Calculated properties

r²SCAN+rVV10//rev-vdW-DF2 gives the reaction TiCpCl3* → TiCpCl2* + Cl* on Al-terminated γ-TiAl(110) precovered with 7.3 CH3 per nm² (1.37 nm² cell) (remark: the same calculation in rev-vdW-DF2 missed its lab check on clean surfaces' barriers; the surface itself rearranges; the energy of spin polarization is rev-vdW-DF2's; counts from the reactant's rearranged layer; the slab's lower magnetic state isn't used; the clean surface's value is doubtful) a change in transition-state energy from the clean surface, with both energies relative to the gas of 0.98 eV.

RPBE//rev-vdW-DF2 gives N2O(ads) → N2(ads) + O(ads) on Ir(111) at a Cl precoverage of 7.8 nm⁻² (1.03 nm² cell) (remark: the layer rearranges into a higher form than its reference, and a lower one may exist; the search may have missed a lower arrangement of the layer; it binds differently on the clean surface) a change in transition-state energy from the clean surface, with both energies relative to the gas of 1.18 eV.

r²SCAN+rVV10//rev-vdW-DF2 predicts that the reaction CH3CH(CH3)OH* → CH3CH(CH3)O* + H* on Mo(110) precovered with 1.7 C6H6 per nm² (1.75 nm² cell) (remark: the same calculation in rev-vdW-DF2 missed its lab check on clean surfaces' barriers; the clean surface's cell may differ in width) has a change in transition-state energy from the clean surface, with both energies relative to the gas of 0.10 eV.

RPBE//rev-vdW-DF2 predicts that CH3CH2I* → CH2CH2I* + H* on Ru(0001) precovered with 2.9 PF3/nm² (1.02 nm² cell) (remark: the clean surface's value is doubtful) has a change in transition-state energy from the clean surface, with both energies relative to the gas of 1.24 eV.

rev-vdW-DF2 predicts that the reaction RhCl(CO)2* → RhCl(CO)* + CO* on Al/Rh-terminated RhAl(110) precovered with 15.8 Al per nm² (1.01 nm² cell) (remark: this method missed its lab check on clean surfaces' barriers; the barrier may be far too high, as the path may not begin at the reactant's lowest pose; the saddle has no imaginary mode on a rigid slab; the surface itself rearranges; the clean surface's value is doubtful) has a change in transition-state energy from the clean surface, with both energies relative to the gas of -0.34 eV.

rev-vdW-DF2 gives the reaction Ni(CH2CHCH2)(Cp)* → Ni(CH2CCH2)(Cp)* + H* on Si-terminated NiSi2(111) precovered with 7.8 Cl per nm² (1.15 nm² cell) (remark: this method missed its lab check on clean surfaces' barriers; the surface itself rearranges; the layer rearranges into a higher form than its reference, and a lower one may exist; it binds differently on the clean surface; the clean surface's value is doubtful) a change in transition-state energy from the clean surface, with both energies relative to the gas of 3.06 eV.

optB88-vdW//rev-vdW-DF2 gives bond scission RuF5* → RuF4* + F* on Ru/Si-terminated CsCl-structure RuSi(110) bearing 16.5 Ru per nm² (0.97 nm² cell) (remark: the same calculation in rev-vdW-DF2 missed its lab check on clean surfaces' barriers; the clean surface's value is doubtful) a change in transition-state energy from the clean surface, with both energies relative to the gas of -1.25 eV.

r²SCAN+rVV10//rev-vdW-DF2 predicts that SiHCl3* dissociation into SiCl3* and H* on Si-terminated Mo3Si(110) with 16.3 preadsorbed O atoms per nm² (1.35 nm² cell) (remark: the same calculation in rev-vdW-DF2 missed its lab check on clean surfaces' barriers; the surface itself rearranges; counts from the reactant's rearranged layer; the top may be too high, as its layer is in a higher form than the reactant's; the search may have missed a lower arrangement of the layer; may include a further rebuilding of the surface; only an estimate, as no saddle converged; it binds differently on the clean surface; the clean surface's value is doubtful) has a change in transition-state energy from the clean surface, with both energies relative to the gas of 1.23 eV.

rev-vdW-DF2 gives the dissociation of adsorbed SiH2Cl2 into adsorbed SiHCl2 and H on Ni/Si-terminated NiSi(111) with 6.9 preadsorbed Cl atoms per nm² (1.16 nm² cell) (remark: this method missed its lab check on clean surfaces' barriers; it binds differently on the clean surface) a change in transition-state energy from the clean surface, with both energies relative to the gas of 0.56 eV.

optB88-vdW//rev-vdW-DF2 gives the reaction RhF5* → RhF4* + F* on Si-terminated MnP-type RhSi(011) (axes b < a < c) precovered with 7.6 F per nm² (1.58 nm² cell) (remark: the same calculation in rev-vdW-DF2 missed its lab check on clean surfaces' barriers; the surface itself rearranges; the layer rearranges into a higher form than its reference, and a lower one may exist; the search may have missed a lower arrangement of the layer; the clean surface's value is doubtful) a change in transition-state energy from the clean surface, with both energies relative to the gas of 2.57 eV.

optB88-vdW//rev-vdW-DF2 predicts that Ni(iPr-amd)2* → Ni(CH3CH(CH2)NC(CH3)NCH(CH3)CH3)(iPr-amd)* + H* on Al/Ni-terminated NiAl(110) precovered with 4.9 C2H5 per nm² (1.64 nm² cell, iPr-amd: N,N'-diisopropylacetamidinate) (remark: the same calculation in rev-vdW-DF2 missed its lab check on clean surfaces' barriers; the barrier may be too high, as the path starts above the reactants' lowest state; the clean surface was searched harder than the layer; it binds differently on the clean surface) has a change in transition-state energy from the clean surface, with both energies relative to the gas of 2.24 eV.

r²SCAN+rVV10//rev-vdW-DF2 predicts that SiH2Cl2* dissociation into SiH2Cl* and Cl* on Si-terminated TaSi2(10-12) with 6.5 preadsorbed I atoms per nm² (1.53 nm² cell) (remark: the same calculation in rev-vdW-DF2 missed its lab check on clean surfaces' barriers; the layer rearranges into a higher form than its reference, and a lower one may exist; the search may have missed a lower arrangement of the layer; it binds differently on the clean surface) has a change in transition-state energy from the clean surface, with both energies relative to the gas of 2.51 eV.

r²SCAN+rVV10//rev-vdW-DF2 predicts that the surface reaction Al(CH3)Cl2(ads) → Al(CH3)Cl(ads) + Cl(ads) on CoAl(110) (Al/Co termination, Al precoverage 13.2 nm⁻²) (0.91 nm² cell) (remark: the same calculation in rev-vdW-DF2 missed its lab check on clean surfaces' barriers; the saddle has no imaginary mode on a rigid slab; the clean surface was searched harder than the layer; the slab's lower magnetic state isn't used; a reactant or product has no intact minimum; the clean surface's value is doubtful; further bonds break past the saddle) has a change in transition-state energy from the clean surface, with both energies relative to the gas of -0.03 eV.

optB88-vdW//rev-vdW-DF2 predicts that the reaction Si2H6* → SiH3SiH2* + H* on Si-terminated PtSi(011) (axes b < a < c) precovered with 3.8 CH2CHCH2 per nm² (1.58 nm² cell) (remark: the same calculation in rev-vdW-DF2 missed its lab check on clean surfaces' barriers; the saddle has no imaginary mode on a rigid slab; the barrier may be too low, as DFT didn't follow the whole path; it binds differently on the clean surface) has a change in transition-state energy from the clean surface, with both energies relative to the gas of 0.29 eV.

RPBE//rev-vdW-DF2 gives BH3* → BH2* + H* on Rh(211) with 1.7 hfac ligands per nm² preadsorbed (1.78 nm² cell, hfac: hexafluoroacetylacetonate) (remark: the layer has a lower arrangement that the search missed; the search may have missed a lower arrangement of the layer; the clean surface's cell may differ in width) a change in transition-state energy from the clean surface, with both energies relative to the gas of 0.18 eV.

rev-vdW-DF2 predicts that the reaction Ti(N(CH3)2)2Cl2* → Ti(N(CH3)2)2Cl* + Cl* on Si-terminated C54-TiSi2(111) precovered with 13.9 H per nm² (1.36 nm² cell) (remark: this method missed its lab check on clean surfaces' barriers; the surface itself rearranges; may include a further rebuilding of the surface; it binds differently on the clean surface) has a change in transition-state energy from the clean surface, with both energies relative to the gas of 1.17 eV.

optB88-vdW//rev-vdW-DF2 gives the step SiH4* → SiH3* + H* on Cp-precovered CoSi(100) (Co/Si termination, 1.9 Cp nm⁻²) (1.56 nm² cell) (remark: the same calculation in rev-vdW-DF2 missed its lab check on clean surfaces' barriers; the clean surface's value is doubtful; the clean surface's cell may differ in width) a change in transition-state energy from the clean surface, with both energies relative to the gas of -0.05 eV.

RPBE//rev-vdW-DF2 gives the reaction Sc(Me-amd)Cp2* → Sc(CH3NC(CH3)NCH2)Cp2* + H* on Al/Sc-terminated Al3Sc(111) precovered with 3.4 C2H5 per nm² (2.03 nm² cell, Me-amd: N,N'-dimethylacetamidinate) (remark: it binds differently on the clean surface) a change in transition-state energy from the clean surface, with both energies relative to the gas of 0.83 eV.

r²SCAN+rVV10//rev-vdW-DF2 gives the reaction Ru(CO)* → Ru* + CO* on Al-terminated RuAl(100) precovered with 16.7 O per nm² (1.07 nm² cell) (remark: the same calculation in rev-vdW-DF2 missed its lab check on clean surfaces' barriers; the layer has a lower arrangement that the search missed; the surface itself rearranges; may include the slab's own magnetism; counts from the reactant's rearranged layer; the top may be too high, as its layer is in a higher form than the reactant's; only an estimate, as no saddle converged) a change in transition-state energy from the clean surface, with both energies relative to the gas of -0.11 eV.

rev-vdW-DF2 predicts that NbBr5* dissociation into NbBr4* and Br* on Si-terminated NbSi2(10-12) with 5.2 preadsorbed I atoms per nm² (1.53 nm² cell) (remark: this method missed its lab check on clean surfaces' barriers; the saddle has no imaginary mode on a rigid slab; the surface itself rearranges; the layer rearranges into a higher form than its reference, and a lower one may exist; it binds differently on the clean surface) has a change in transition-state energy from the clean surface, with both energies relative to the gas of 3.00 eV.

r²SCAN+rVV10//rev-vdW-DF2 predicts that SiH2I2* → SiH2I* + I* over Si-terminated CoSi2(111) in the presence of 0.7 iPr-DAD per nm² (1.49 nm² cell, iPr-dad: 1,4-diisopropyl-1,4-diazabutadiene) (remark: the same calculation in rev-vdW-DF2 missed its lab check on clean surfaces' barriers; DFT didn't follow the whole path; the clean surface's cell may differ in width) has a change in transition-state energy from the clean surface, with both energies relative to the gas of 0.36 eV.

optB88-vdW//rev-vdW-DF2 predicts that dissociation of adsorbed SiCl4 into SiCl3* and Cl* on Ni-terminated δ-Ni2Si(100) (lattice parameters b < a < c) bearing 7.6 O atoms per nm² (1.05 nm² cell) (remark: the same calculation in rev-vdW-DF2 missed its lab check on clean surfaces' barriers; the layer has a lower arrangement that the search missed; the surface itself rearranges; counts from the reactant's rearranged layer; may include a further rebuilding of the surface; the clean surface's value is doubtful; it binds differently on the clean surface) has a change in transition-state energy from the clean surface, with both energies relative to the gas of 0.47 eV.